{"compound": "Ir", "space_group": "Fm-3m", "system": "(111) cleavage through a layer of interstitial B, B coverage 3.91 atoms nm⁻² or 1 per 4 primitive 1×1 cells, no net cell charge, cleavage through a 2.22 Å interlayer gap", "method": "r2SCAN", "remark": "not checked against measurements", "change in relaxed work of separation per B atom (bulk-to-surface segregation energy, negative if embrittling) [eV]": -1.31, "relative change in relaxed work of separation with respect to the pure crystal [%]": -16.3, "ideal work of separation to form two relaxed surfaces [J/m^2]": 4.22}